{"formula": "Al2In4P3Sb3", "sg": "P3m1", "xc": "r2SCAN", "remark": "without LO-TO splitting", "ω_max(Γ) [1/cm]": 426}
{"formula": "BrH4ILiNaO2", "sg": "Pm", "xc": "r2SCAN", "lowest optical phonon frequency at Γ (imaginary shown as negative) [1/cm]": -38.96, "average high-frequency dielectric constant": 2.766, "polarization-averaged long-wavelength refractive index": 1.663}
{"formula": "HgMg2PbTe4", "sg": "P3m1", "xc": "PBEsol", "mean atomic volume [Å^3/atom]": 36.5}
{"formula": "STeTi", "sg": "P-3m1", "case": "biaxial ε_∥ = -3%, (0001) plane", "xc": "HSE06", "density of electronic states g(E) within roughly 0.2 eV on either side of the Fermi level [states/eV per atom]": 0.326}
{"formula": "Ti3MoC2N2", "sg": "Cmmm", "xc": "r2SCAN", "ρ [g/cm3]": 6.146, "average nearest-neighbour interatomic distance [angstrom]": 2.129, "unit-cell parameter a [angstrom]": 6.050, "b lattice parameter [angstrom]": 8.604, "lattice parameter c [angstrom]": 3.027, "average distance from the Mo site to its 6 nearest neighbors [angstrom]": 2.164}
{"formula": "AuCu5In2", "sg": "I4/mmm", "xc": "r2SCAN+SOC", "density of electronic states g(E) within roughly 0.2 eV on either side of the Fermi level [states/eV per atom]": 0.268}
{"formula": "Co2FeLa", "sg": "R-3m", "xc": "PBEsol", "lowest optical phonon frequency at Γ (imaginary shown as negative) [1/cm]": 72.89}
{"formula": "F6KRu", "sg": "P312", "xc": "DD-RSH-CAM", "calculated electronic band gap [eV]": 9.34}
{"formula": "CaMg5P4", "sg": "P-3m1", "xc": "HSE06", "calculated minimum direct energy gap [eV]": 2.800, "directional harmonic mean hole mass ⟨1/m_h*⟩⁻¹ [m_0]": 0.332}
{"formula": "TaNi6Sn", "sg": "P4/mmm", "case": "+2% biaxial strain in the (110) plane, other dimensions held", "xc": "PBEsol", "lowest optical phonon frequency at Γ (imaginary shown as negative) [1/cm]": 104.8}
{"formula": "C4Hf2SiTi", "sg": "P3m1", "xc": "DD-RSH-CAM", "calculated minimum direct energy gap [eV]": 1.719}
{"formula": "BeHgMg2Te6Zn2", "sg": "C2", "xc": "HLE16", "average high-frequency dielectric constant": 6.174, "polarization-averaged long-wavelength refractive index": 2.485}